Al5Ni2Co2Ru (11-20) surface (Cm, monoclinic), film 6.1 angstroms in thickness
functional: HSE
net magnetic moment: 0.29 μB per atom

MgBa2SeO6 (110) surface (Fm-3m, cubic), film 5.6 angstroms in thickness
functional: SevenNet-l3i5 (machine-learned potential)
surface energy: 0.96 J/m²

Zn3MgS2Se2 (Pm, monoclinic)
functional: GW (G₀W₀@r²SCAN)
theoretical band gap: 3.30 eV

VHf4N4 (100) surface (I4/m, tetragonal), film 3.4 angstroms in thickness
functional: HSE
remark: doubtful: it includes the strain energy of another functional's geometry
surface energy: 1.81 J/m²

Hg2Cd2SeTe3 (P-4m2, tetragonal)
functional: HSE
theoretical widest gap near the Fermi level: 0.532 eV
theoretical gap between filled and empty levels: 0.532 eV

D019 InTi3
functional: GGA-PBEsol
density of states within about 0.4 eV of the Fermi level: 1.248 states/eV per atom

Zr5Se4 (110) surface (I4/m, tetragonal), film 7.3 angstroms in thickness
functional: HSE
remark: doubtful: it includes the strain energy of another functional's geometry
surface energy: 0.51 J/m²

RhLiKF6 (P312, trigonal)
functional: GGA-PBEsol
shear modulus (Hill average): 12.40 GPa
Young's modulus (Hill average): 32.47 GPa
elastic constant C11: 47.14 GPa
elastic constant C12: 22.09 GPa
elastic constant C13: 19.27 GPa
elastic constant C33: 40.73 GPa

Ni2Pd3Fe3Mn2 (110) surface (P4mm, tetragonal), film 7.6 angstroms in thickness
functional: GGA-PBEsol
remark: not the ground state
net magnetic moment: 1.92 μB per atom

Al3Pd2PtZr3 (10-10) surface (P-62m, hexagonal), film 6.0 angstroms in thickness
functional: WC
work function: 3.11 eV

AgK3F4 (P6_3/mmc, hexagonal)
functional: GGA-PBEsol
volume: 17.3 Å³ per atom

ZnCN2 (R-3m), (11-20) surface, 9.7 Å film
functional: mBEEF
electron affinity: 3.40 eV